## HfZrO4 in Pc, S on O's site, on the O site with 2 Hf + 1 Zr neighbours at a mean 2.11 Å, net spin 0 μB at charge +4 and 1 μB at charge +3, in a metastable form at charge +4
r²SCAN results
remark: it has rearranged away from the named sites; one charge is never the lowest (negative U)
mass-weighted atomic displacement between the relaxed +4 and +3 charge states: 3.66 amu^½ Å
maximum displacement of any atom between the q = +4 and q = +3 geometries: 0.28 Å

## zinc blende aluminum arsenide, carbon–tellurium complex (C_{As}–Te_{As}), charge 0, atom: Al with 1 C at 1.99 Å, 2 As at 2.50 Å and 1 Te at 2.77 Å, 2.0 Å from the defect
r²SCAN ΔSCF results
remark: such values missed their lab check, which had only other elements; one k-point can split like atoms by about 0.3 eV
Al 2p XPS chemical shift relative to the defect-free host: 0.27 eV
initial-state term of ΔE_B(Al 2p) (defective minus perfect crystal): 0.15 eV
final-state relaxation contribution to the Al 2p BE shift from the perfect-lattice value: 0.12 eV

## a-GaZnO (Ga:Zn = 1:5), O atom (neighbours Ga at 1.84 Å (which has 4 O), Zn at 1.91 Å (4 O), Zn at 2.02 Å (4 O); 3.53 Å from the defect) at an O vacancy holding one H (charge -1; as H on metal; the missing O was bonded to 4 Zn; nearest metals Zn at 1.6 Å, Zn at 1.8 Å, Zn at 1.8 Å, Zn at 2.5 Å and Zn at 3.4 Å)
HSE06 ΔSCF on r²SCAN geometries results
remark: not checked against measurements; a learned potential made the glass; metals trap two of the electrons, and in HSE06 such forms are almost never as stable as charge +1; without the cell's charged background, about 0.2 eV higher per unit of positive charge
XPS chemical shift ΔE_b of the O 1s level relative to its mean in the defect-free film: -0.61 eV

## bare Si(111)-(2×2) with adatoms and rest atoms, with adsorbed MoO2Cl2, non-dissociative adsorption, θ = 0.65 nm⁻²
r²SCAN+rVV10 results
remark: not fully relaxed; at best metastable, as a reacted form is lower in r2SCAN+rVV10
shortest interfacial Mo-Si bond, adsorbate Mo to substrate Si: 2.85 Å
shortest interfacial O-Si bond, adsorbate O to substrate Si: 1.65 Å
largest Δd(Mo-O) on adsorption: 0.253 Å
largest Δd(Mo-Cl) on adsorption: 0.053 Å

## (100) surface of β (C2/m) Ga2O3, bare surface, lowest-energy termination identified
r²SCAN+rVV10 results
remark: not checked against measurements
E_s: 0.89 J/m²

## tantalum mononitride in No. 187, freestanding nanowire (growth direction [0001], diameter 1.34 nm), modeled as a periodic Ta19N19 cell of 38 atoms
RPBE on rescaled r²SCAN geometries results
remark: a lower magnetic state may have been missed
N(E_F): 0.375 states/(eV atom)

## quicklime in No. 225, under (111)[11-2] shear, all other stress components relaxed
r²SCAN results
remark: past the first instability in r2SCAN
shear-induced dilatation at 42% shear strain: 17.6 %
shear-induced dilatation at 45.5% shear strain: 20.7 %
shear-induced dilatation at 49% shear strain: 23.9 %
shear-induced dilatation at 52.5% shear strain: 27.3 %

## AlN in P63mc, recoiling Al atom, wurtzite structure, bonded to 4 N, 192-atom cell at 0 K, kicked about 3° off [10-10], 59° from pointing at a bonded neighbour, on a line that passes 0.5 Å from the N atom 3.6 Å ahead
r²SCAN molecular dynamics results
maximum PKA displacement at a recoil energy of 35.7 eV: 2.72 Å
maximum PKA displacement at a recoil energy of 42.8 eV: 3.05 Å
maximum PKA displacement at a recoil energy of 51.4 eV: 3.80 Å
maximum PKA displacement at a recoil energy of 61.6 eV: 5.03 Å
maximum PKA displacement at a recoil energy of 74 eV: 5.22 Å
maximum PKA displacement at a recoil energy of 88.7 eV: 5.12 Å

## O-covered Ir(111) (0.25 ML, fcc sites, 2×2), C atom (in C14H17Ru; bonded to H, 2 C and Ru; one of 8 alike) of the adsorbed product of the step Ru(EtCp)2 → C14H17Ru* + H* (Ru(EtCp)2 dissociates at a C-H bond of an ethyl's CH3), adsorbed at a surface density of 0.98 × 10¹⁴ per cm²
r²SCAN ΔSCF on r²SCAN+rVV10 geometries results
remark: not checked against measurements; the product may have lower forms; the hole is probably overscreened in this small cell; a charge-transfer final state, so the main line may lie higher
core-level C 1s binding-energy shift (relative to C bonded to H, 2 C and Ru in gaseous Ru(EtCp)2, the lower in binding energy of 2 such, after adding the adsorbate-free surface's work function): 0.01 eV
initial-state part of the C 1s shift (relative to C bonded to H, 2 C and Ru in gaseous Ru(EtCp)2, the lower in binding energy of 2 such, after adding the adsorbate-free surface's work function): 1.29 eV
final-state (screening) part of the C 1s shift (relative to C bonded to H, 2 C and Ru in gaseous Ru(EtCp)2, the lower in binding energy of 2 such, after adding the adsorbate-free surface's work function): -1.28 eV

## bare Cu(111), band of the bend of CH bonded to two C and Cu (mixed with the C-C stretch of CH bonded to two C and Cu; the 4th highest in wavenumber of 8 such; 2 modes per cell) at the reacting site after the step RuCp2 → Ru(C5H5)* + C5H5*, 0.9 nm² cell
r²SCAN+rVV10 results
remark: such values missed their lab check in r2SCAN+rVV10; the product may have lower forms
intensity-weighted average harmonic wavenumber: 995 cm⁻¹
ν̃_harm with H replaced by ²H: 763 cm⁻¹

## OH-terminated m-ZrO2(-111) (4.5 bridging OH nm⁻²), Cl atom (in ClP; bonded to P; accepting an H bond from O) of reacted PCl3 (split into ClP (on O) and 2 × Cl (on Zr)), adsorbed at a surface density of 0.75 × 10¹⁴ per cm²
HSE06 ΔSCF on r²SCAN+rVV10 geometries results
remark: not checked against measurements; other products may be lower
Cl 2p3/2 core-level shift (CLS) from the line of Cl bound to P in gas-phase PCl3: -2.96 eV

## reaction Sc(N(CH3)2)3* → Sc(N(CH3)2)2* + N(CH3)2* on Al/Sc-terminated Al3Sc(111) precovered with 5.4 C2H5 per nm², 2.03 nm² of surface per periodic cell
harmonic transition-state theory on optB88-vdW//rev-vdW-DF2 results
remark: the same calculation in rev-vdW-DF2 missed its lab check on clean surfaces' barriers; the layer rearranges into a higher form than its reference, and a lower one may exist; may be too fast, as any rise to the separated fragments isn't counted
log10 k_fwd (s⁻¹) at 200 °C: -10.1
log10 k_fwd (s⁻¹) at 300 °C: -6.6
log10 k_fwd (s⁻¹) at 400 °C: -4.1
log10 of the reactive uptake coefficient at 300 °C, excluding site blocking by the layer: -14.1

## SiO2 on Si3N4, N dangling bond (backed by two Si) with Se in place of the N (charge 0; 4.2 Å into the amorphous Si3N4 from the interface; nearest its centre are Se at 0.0 Å, Si at 2.1 Å and Si at 2.2 Å) in a stack
PBEsol on HSE06 geometries results
remark: atoms' shifts narrowly missed their lab check; one small model of the interface
defect-induced initial-state ΔE_B(Si 2p) for one atom at a distance of 2.1 Å from the defect center: -0.11 eV
defect-induced initial-state ΔE_B(Si 2p) for one atom at a distance of 2.2 Å from the defect center: 0.33 eV
defect-induced initial-state ΔE_B(N 1s) for one atom at a distance of 2.7 Å from the defect center: -0.27 eV
defect-induced initial-state ΔE_B(N 1s) for one atom at a distance of 2.8 Å from the defect center: -0.12 eV
defect-induced N 1s core-level binding energy shift (initial-state approximation, single atom at 3.0 Å from the defect centre, lower-valued of 2 groups there): -0.17 eV
defect-induced initial-state N 1s binding-energy shift for one atom 3.0 Å from the defect center (higher-valued of 2 site types at that distance): 0.13 eV

## interfacial Nb at coincident Mo(110)/Ti(0001), most stable site, one solute atom per 1.05 nm², matched at 15:14 surface cells, rotated by 0.4°, Ti strained by 1.4% and -0.6%
r²SCAN results
remark: an idealized interface, with no sites tried inside the Ti; the partner has distorted
smallest Nb-Ti spacing around the Nb solute: 2.62 Å
smallest Nb-Mo spacing around the Nb solute: 2.75 Å
Hirshfeld-partitioned magnetic moment of solute Nb: 0.00 μB
Voronoi volume of the Nb solute: 16.4 Å³

## gaseous Mn(NH2)(CO)3, name: amidotricarbonylmanganese
binary-encounter-Bethe (BEB) theory on G0W0 levels//ωB97X-D3(BJ) results
remark: not checked against measurements
total electron-impact ionization cross section at the peak: 16.0 Å²
energy of the electron-impact ionisation cross-section maximum: 93 eV

## molybdenum in No. 229, randomly distributed substitutional Ta on Mo sites, N_defects/N_sites = 25.0/100, static ions, directional average
LDA + Kubo-Greenwood on PBEsol geometries results
remark: the extrapolation to zero broadening is over 20% unsure; spin-orbit coupling, which is left out, would probably raise it
ρ_0: 6.1 μΩ·cm
concentration-normalised residual resistivity of the defects: 0.24 μΩ cm per % of sites

## reaction Al(MeCp)(CH3)2* → Al(MeCp)(CH3)* + CH3* on Al-terminated D023-ZrAl3(110)
r²SCAN+rVV10//rev-vdW-DF2 results
remark: this method puts whole depositions too far uphill
surface reaction energy ΔE, each adsorbate in its own cell: 0.01 eV

## tetragonal SrTiO3 in I4/mcm, Os on Ti's site, charge -1, spin 1/2, about C4h symmetry, nucleus: O with 2 Ti at 1.94 to 1.98 Å and 2 Sr at 2.67 to 2.70 Å, 4.26 Å from the atom with the most spin, mean of 4 alike
r²SCAN on HSE06 geometries results
remark: some of the distortion may be the host's own; in a test radical the isotropic part was over 25% off the all-electron value
a_iso(¹⁷O): -0.84 MHz
axial component of the ¹⁷O hyperfine tensor, (A∥ − A_iso)/2: -0.69 MHz

## IrF6 adsorbate on the IrAl(110) slab with mixed Al–Ir termination and a pre-existing H adlayer of 7.8 atoms/nm², 1.02 nm² of surface per periodic cell
rev-vdW-DF2 results
remark: the layer rearranges into a higher form than its reference, and a lower one may exist; an adsorbed state may be short-lived
net Bader charge of the adsorbate: -2.37 e
adsorption-induced work function shift Δφ: 1.47 eV
highest harmonic wavenumber of the adsorbate: 612 cm⁻¹

## the gas-phase ligand exchange Al(CH3)2Cl + SiH(CH3)3 → AlH(CH3)2 + SiCl(CH3)3
transition-state theory with Eckart tunneling on PBE0-D3(BJ)//ωB97X-D3(BJ) results
remark: not checked against measurements
log10 k_HPL at 100 °C (k in cm³/molecule/s): -23.8
log10 k_HPL at 200 °C (k in cm³/molecule/s): -22.0
log10 k_HPL at 300 °C (k in cm³/molecule/s): -20.8
log10 k_HPL at 400 °C (k in cm³/molecule/s): -19.9

## surface reaction Al(N(CH3)3)(ads) → Al(ads) + N(CH3)3(ads) on NiAl(100) with Al termination
r²SCAN+rVV10//rev-vdW-DF2 results
remark: this method puts whole depositions too far uphill
surface reaction energy ΔE, each adsorbate in its own cell: 0.06 eV

## 2H-molybdenum disulphide, nitrogen–tungsten complex (N_{S}–W_{Mo}), 2H polytype, at the measured lattice, charge 0, Cs symmetry, local vibrational mode: the 3rd highest of 3
RPBE results
ω_harm: 537 cm⁻¹

## alpha-quartz SiO2 in P3221, F on O's site next to Hf on Si's site, net spin 1 μB at charge 0 and 0 μB at charge -1, in a metastable form at charge 0
HSE06 results
remark: one charge is never the lowest (negative U); it has rearranged away from the named sites
ε(0/-) − E_v: 4.40 eV
E_c − ε(0/-): 3.42 eV

## a-GaZnO (Ga:Zn = 1:1), O atom (bonded to 1 Ga and 2 Zn; 2.91 Å from the defect) at an O vacancy holding one H (charge +1; as H on metal; the missing O was bonded to 1 Ga and 3 Zn; nearest metals Ga at 1.9 Å, Zn at 2.1 Å, Zn at 2.7 Å, Ga at 2.8 Å and Zn at 3.1 Å)
HSE06 on r²SCAN geometries results
remark: such values missed their lab check; a learned potential made the glass
oxygen-17 quadrupolar coupling C_Q: 4.01 MHz

## amorphous In-Ga-Zn oxide (In:Ga:Zn = 10:1:1), O atom (bonded to 3 In; 2.93 Å from the defect) at interstitial H (charge -1; as a hydroxyl; nearest metals In at 2.3 Å, Zn at 2.4 Å, In at 2.5 Å, In at 2.7 Å and In at 2.9 Å)
r²SCAN results
remark: such values missed their lab check; a learned potential made the glass; it may ionize in a larger cell; metals trap two of the electrons, and in HSE06 such forms are almost never as stable as charge +1; includes a lasting rearrangement of the glass
oxygen-17 quadrupolar coupling C_Q: 5.33 MHz
asymmetry η_Q of the quadrupole coupling tensor: 0.09

## amorphous In-Ga-Zn-O (In:Ga:Zn = 1:3:2), O atom (bonded to 1 In, 1 Ga and 1 Zn; 2.81 Å from the defect) at an O vacancy (charge 0; the missing O was bonded to 2 In and 2 Zn; nearest metals Zn at 1.4 Å, In at 1.8 Å, Zn at 2.3 Å, In at 3.1 Å and Zn at 3.2 Å)
HSE06 on r²SCAN geometries results
remark: such values missed their lab check; a learned potential made the glass; the sign means little, as η is near 1
oxygen-17 quadrupolar coupling C_Q: 4.99 MHz

## added Ni atom in a-ZrO2, mean of per-cell minimum-energy sites
HSE06 on r²SCAN geometries results
remark: not checked against measurements; a learned potential made the glass
ε(3+/2+) − E_v: 0.76 eV
ε(2+/+) − E_v: 3.44 eV
ε(+/0) − E_v: 4.33 eV

## bixbyite indium(III) oxide in No. 206, nitrogen–tin complex (N_{O}–Sn_{In}), energetically preferred configuration in each charge state
HSE06 results
remark: the pair may not be bound; the supercell may bias an open shell's anisotropy; its two charges lie on unlike sites or axes; not checked against measurements
ε(+2/+1) − E_VBM at ΔV/V = -1.5% (hydrostatic): 1.161 eV
ε(+2/+1) − E_VBM at ΔV/V = +1.5% (hydrostatic): 1.199 eV
charge transition level ε(+2/+1) relative to the VBM at -2% biaxial strain in the (001) plane, most favorable defect orientation: 1.300 eV
charge transition level ε(+2/+1) relative to the VBM at +2% biaxial strain in the (001) plane, most favorable defect orientation: 1.316 eV
defect level E(+2/+1) − E_v in the most stable orientation, uniaxially stressed along [110] to -1% strain: 1.235 eV
defect level E(+2/+1) − E_v in the most stable orientation, uniaxially stressed along [110] to +1% strain: 1.226 eV

## monoclinic hafnia, carbon–calcium complex (C_{O}–Ca_{Hf}), charge -1, spin 1/2, on the O site with 3 Hf at a mean 2.08 Å, about C1 symmetry, nucleus: Hf with 7 O at 2.04 to 2.23 Å, 3.11 Å from the atom with the most spin
HSE06 results
remark: the isotropic part lacks core polarization
¹⁷⁷Hf principal hyperfine coupling constant (smallest in magnitude): 22.9 MHz
principal component of A(¹⁷⁷Hf) with the second-largest magnitude: 23.4 MHz
¹⁷⁷Hf A-tensor eigenvalue of largest magnitude: 28.3 MHz

## SiH4 adsorbed on Si-terminated PtSi(011) (axes b < a < c) precovered with 17.7 Pt per nm², 1.58 nm² cell
rev-vdW-DF2 results
remark: an adsorbed state may be short-lived; it may split as it lands
maximum Si-H bond length within the adsorbate: 1.52 Å

## bond-breaking step SiCl2CH3* → CH3* + SiCl2* on the Mo/Si-terminated (110) slab of tetragonal MoSi2
rev-vdW-DF2 results
remark: not checked against measurements
surface reaction energy ΔE, each adsorbate in its own cell: 0.64 eV

## vanadium trialuminide in No. 139, tI8 D0₂₂, stretched along [100] under uniaxial stress
r²SCAN results
remark: this method missed its lab check; run without spin, though a magnetic state lies lower at the highest stress; in r2SCAN an instability sets in before the peak
ideal tensile strength σ_ideal at the first Cauchy stress maximum: 22.0 GPa
σ_ideal/E: 0.108